First-principles data

Calculations on an O atom (bonded to 1 In, 1 Ga and 2 Zn; to 2 In and 2 Zn without the defect; 1.78 Å from the defect) at an O vacancy holding one H (charge -1; as H on metal; the missing O was bonded to 2 In and 1 Zn; nearest metals In at 2.0 Å, In at 2.1 Å, Zn at 2.4 Å, Ga at 2.8 Å and Ga at 2.9 Å) in InGaZnO4 in the amorphous state with r²SCAN (remark: not checked against measurements; a learned potential made the glass; metals trap two of the electrons, and in HSE06 such forms are almost never as stable as charge +1; without the cell's charged background, about 0.2 eV higher per unit of positive charge; with the core hole its sign may differ) yield an initial-state O 1s binding-energy shift (relative to its element's mean in the defect-free film) of -0.15 eV and an initial-state O 1s binding-energy shift (relative to the same atom without the defect) of 0.14 eV.

Calculations on scandium-doped wurtzite AlN (27.1% of cation sites) (film orientation (0001), -1% biaxial strain, Al35Sc13N48 simulation cell, one quasi-random structure) with r²SCAN (remark: not checked against measurements) yield a static permittivity perpendicular to c (at fixed strain) of 9.06 and a static permittivity along c (at fixed strain) of 11.52.